First-principles data

Crystal & Space group & Functional & Result \\
\hline
La6P2NS3 & C2/m & r2SCAN+rVV10 & field gradient Vzz (P) 0.44 ×10²¹ V/m²; field gradient's asymmetry (P) 0.13; field gradient Vzz (N) -0.80 ×10²¹ V/m²; field gradient's asymmetry (N) 0.20; quadrupole coupling size (N) 0.396 MHz; highest NQR line (N) 0.316 MHz \\
Zn$_2$AgV & #123 & DFT-r2SCAN & nearest neighbours (V–Zn) 2.73 Å; nearest neighbours (Ag–Ag) 2.74 Å \\